Computed values

compound, system, functional, remark, result
a-InGaO (In:Ga = 1:5), O atom (of those within 4 Å) whose 1s level changes most at an O vacancy (charge +2), HSE06 ΔSCF on r2SCAN geometries, "not checked against measurements; a learned potential made the glass; without the cell's charged background, about 0.2 eV higher per unit of positive charge; some sites aren't minima in HSE06; most sites include a lasting rearrangement of the glass", "core-level O 1s binding-energy shift (relative to its element's mean in the defect-free film, mean over the 6 sites where it's bonded to 1 In and 2 Ga) 0.26 eV"
SiO2 on Si(001), O atom (bonded to 2 Si at 1.60 to 1.62 Å with an angle of 163°; 2.7 Å from the defect's centre; 3.8 Å into the amorphous SiO2 from the interface) at a Si dangling bond (backed by three O) with added CH3 (charge 0; 2.8 Å into the amorphous SiO2 from the interface) in a stack, PBEsol ΔSCF on HSE06 geometries, atoms' shifts narrowly missed their lab check; one small model of the interface, core-level O 1s binding-energy shift (relative to the mean line inside the amorphous SiO2 without the defect) -0.35 eV; initial-state part of the O 1s shift (relative to the mean line inside the amorphous SiO2 without the defect) -0.20 eV; final-state (screening) part of the O 1s shift (relative to the mean line inside the amorphous SiO2 without the defect) -0.15 eV
amorphous phase of In-Ga-Zn-O with 3:2:1 cation stoichiometry, "O atom (neighbours Ga at 1.90 Å (which has 5 O), Zn at 1.97 Å (4 O), In at 2.19 Å (6 O), In at 2.23 Å (6 O)), undefected host, quenched structure no. 8", LAK ΔSCF on r2SCAN geometries, not checked against measurements; a learned potential made the glass, core-level O 1s binding-energy shift (relative to its element's mean in the defect-free film) 0.36 eV
a-InGaO (In:Ga = 1:2), "O atom (neighbours Ga at 1.84 Å (which has 4 O), Ga at 1.91 Å (4 O), Ga at 1.94 Å (3 O); 2.43 Å from the defect) at an O vacancy (charge 0; the missing O was bonded to 2 In and 1 Ga; nearest metals Ga at 1.4 Å, In at 2.1 Å, In at 2.5 Å, Ga at 2.9 Å and Ga at 3.3 Å)", LAK ΔSCF on r2SCAN geometries, not checked against measurements; a learned potential made the glass, core-level O 1s binding-energy shift (relative to its element's mean in the defect-free film) 0.32 eV